Simulation summary

Mg3Zn3Al8 (Immm)
functional: r²SCAN
stiffness coefficient c11: 104 GPa
stiffness coefficient c12: 71.6 GPa
stiffness coefficient c13: 48.3 GPa
stiffness coefficient c22: 87.6 GPa
stiffness coefficient c23: 44.7 GPa
stiffness coefficient c33: 92.5 GPa

ordered Ca3Mg0.5Zn0.5 (I4/mmm, no. 139)
functional: r²SCAN
stiffness coefficient c11: 38.1 GPa
stiffness coefficient c12: 10.2 GPa
stiffness coefficient c13: 17.4 GPa
stiffness coefficient c33: 30.8 GPa
stiffness coefficient c44: 19.7 GPa
stiffness coefficient c66: 15.6 GPa

CaZnGe2N4 (I-4)
functional: r²SCAN
stiffness coefficient c16: -0.2 GPa

Heusler GaNbNi2
functional: r²SCAN
stiffness coefficient c11: 227 GPa
stiffness coefficient c12: 191 GPa
stiffness coefficient c44: 93.3 GPa